Calculated properties

LDA on r2SCAN+rVV10 geometries run on a free-standing (101) film of 5 cation layers cut from tetragonal (P42/nmc) HfO2, indexed on a 3.6 × 3.6 × 5.2 Å cell, with 4 × (O added as a peroxide) on each face per 45 Å² cell (remark: not checked against measurements) finished: energy of the parent bulk crystal relative to the bulk monoclinic (P21/c) phase = 114.6 meV per cation
PBEsol on r2SCAN+rVV10 geometries run on isolated slab with 4 metal-atom layers built from bulk P42/nmc ZrO2 in the (001) orientation, indexed in a 3.6 × 3.6 × 5.2 Å basis, double-sided H2O adsorption, 2 per side per 26 Å² cell (remark: not checked against measurements) finished: energy of the parent bulk crystal relative to the bulk monoclinic (P21/c) phase = 78.7 meV per cation